Calculated properties

Within PBEsol on HSE06 geometries, V_O-Sc_Hf in hafnium zirconium oxide (HfZrO4) (space group Pc) (polar orthorhombic phase, alternating Hf/Zr (001) layers, charge state 0, S = 1/2, O site coordinated by 2 Hf and 1 Zr (average distance 2.11 Å), approximately C1 symmetry) is found to have a net spin on all the Hf atoms of 0.16 electrons, a net spin on all the O atoms of 0.35 electrons, a net spin on all the Sc atoms of 0.19 electrons and a net spin on all the Zr atoms of 0.29 electrons. Within a mean-field microkinetic model on rev-vdW-DF2 (worse than guessing on published processes), thermal atomic layer deposition of TiSi2 on the Si-terminated (021) surface of C49-phase TiSi2 (lattice parameters a < c < b) using Ti(CH3)Cl3 followed by SiH2I2 (doses: 10 Pa for 2 s then 100 Pa for 10 s, with 5 s purges) (remark: this model missed its lab check; the model has no sink for the precursor's carbon, so any that stays limits growth; some by-products' volatility is assumed; no growth of TiSi2, with solid C favoured; that may be false, as this functional puts deposition too far uphill) is found to have a net Si growth per cycle (100 °C) of 0.00 atoms/nm², a net Ti growth per cycle (100 °C) of 0.00 atoms/nm², a net Si growth per cycle (200 °C) of 0.00 atoms/nm², a net Ti growth per cycle (200 °C) of 0.00 atoms/nm², a net Si growth per cycle (300 °C) of 0.00 atoms/nm² and a net Ti growth per cycle (300 °C) of 0.00 atoms/nm².